First-principles data

[r2SCAN molecular dynamics] Br-modified Si(100) (1.7 Br atoms/nm² added to the clean p(2×2) buckled-dimer surface), recoil ejection of Br from the surface, kick along the outward normal to the Br atom, which has 1 Br-Si bond to the surface and is outermost, 1.18 nm² cell at 0 K (remark: this method missed its lab check on differences between elements' cohesive energies): minimum recoil energy for ejection = 4.76 eV, recoil-threshold to frozen-atom-removal energy ratio = 1.31
[r2SCAN molecular dynamics] (110)-oriented aluminum with 1.1 × 10¹⁴ bromine atoms/cm² added to its bare surface, recoil ejection of AlBr from the surface, kick along the outward normal to the group AlBr as a whole, which has 7 Al-Al bonds to the surface and whose Al lies 2.32 Å below the highest atom, 0.90 nm² cell at 0 K (remark: this method missed its lab check on differences between elements' cohesive energies; the threshold for a recoil of one of its atoms alone could be quite different): minimum recoil energy for ejection = 2.69 eV, recoil-threshold to frozen-atom-removal energy ratio = 1.10
[r2SCAN molecular dynamics] rearranged form of amorphous Si3N4 with NH2 and NH, then modified (added HCl: 0.9 per nm²), recoil ejection of SiCl from the surface, kick along the outward normal to the group SiCl as a whole, which has 3 Si-N bonds to the surface and whose Si lies 2.31 Å below the highest atom, 1.16 nm² cell at 0 K (remark: not checked against measurements; a weaker kick already tears the group apart; a learned potential made the glass; the threshold for a recoil of one of its atoms alone could be quite different): threshold recoil energy (at which the Si leaves as Si) = 31.1 eV
[r2SCAN molecular dynamics] hydroxylated monoclinic HfO2(001), with 7.6 bridging OH per nm², then modified (OH replaced by Br: 0.9 per nm²), recoil ejection of HfBr from the surface, kick along the outward normal to the group HfBr as a whole, which has 6 Hf-O bonds to the surface and whose Hf lies 2.44 Å below the highest atom, 1.06 nm² cell at 0 K (remark: not checked against measurements; may be off, as the trajectory didn't conserve energy well; it passes close to another atom; the threshold for a recoil of one of its atoms alone could be quite different): threshold recoil energy for ejection of Hf as HfBr(OH)3 = 16.6 eV